DFT results

We ran HSE06 on the point defect Sr_Ba in BaRhIrSn2 (I-4m2, tetragonal) (sublattice concentration 1/5) and found that its substitution energy is 0.04 eV.

When the point defect Nb_Sn in CoSn2 (I4/mcm, tetragonal) (sublattice concentration 1/16) is calculated with r²SCAN, the substitution energy is -0.03 eV.